We ran r²SCAN+D3(BJ)-ATM on HfGeSe(100) surface in #129 (3.7 Å thick film) and found that its computed E$_{g}$ is 0.00 eV.